Computed values

With HSE06 hybrid DFT, we obtain for a cobalt interstitial (Co_{i}) in Zn20Sn20O60 glass (at.%) (mean value for the sites sampled) (remark: this method missed its lab check; a learned potential made the glass; often inside a band) a vertical level above valence band (charge +2 to +3) of -0.14 eV and a vertical level below conduction band (charge +2 to +3) of 2.64 eV.